Task: estimate the r²SCAN+rVV10 result for Ga2TeS2 (I4_1md).
Answer: thermal expansion coefficient along the a axis at 300 K 8.6 ppm/K, thermal expansion coefficient along the b axis at 300 K 8.6 ppm/K and linear thermal expansion coefficient along the c axis at 300 K 9.7 ppm/K